Computed values

Hf₅NiSb₃(101̄0) (space group P6₃/mcm, No. 193) by learned potential, on a structure that it relaxed and DFT didn't -> CO adsorption energy from a machine learning potential (structure relaxed with that potential, not DFT) -1.87 eV
FePd₆(1 1 1) (space group C2/m, No. 12), slab: large by learned potential, on a structure that it relaxed and DFT didn't -> CO adsorption energy from a machine learning potential (structure relaxed with that potential, not DFT) -1.676 eV
TiPdSi(2 1 0) (space group Pnma, No. 62) by learned potential, on a structure that it relaxed and DFT didn't -> CO adsorption energy from a machine learning potential (structure relaxed with that potential, not DFT) -1.07 eV
B1 NbC(1 0 0) by learned potential, on a structure that it relaxed and DFT didn't -> CO adsorption energy from a machine learning potential (structure relaxed with that potential, not DFT) -0.70 eV
HfCuGe(2 1 0) (space group Pnma, No. 62) by learned potential, on a structure that it relaxed and DFT didn't -> CO adsorption energy from a machine learning potential (structure relaxed with that potential, not DFT) -1.04 eV
WRu₃Si₂(0 0 1) (space group P4/mmm, No. 123) by learned potential, on a structure that it relaxed and DFT didn't -> CO adsorption energy from a machine learning potential (structure relaxed with that potential, not DFT) -0.84 eV
Pd2Cu3 (space group P4/mmm), (110) surface by learned potential, on a structure that it relaxed and DFT didn't -> CO adsorption energy from a machine learning potential (structure relaxed with that potential, not DFT) -1.37 eV
TiVGaN(0001) (space group P3̄m1, No. 164) by learned potential, on a structure that it relaxed and DFT didn't -> CO adsorption energy from a machine learning potential (structure relaxed with that potential, not DFT) -2.61 eV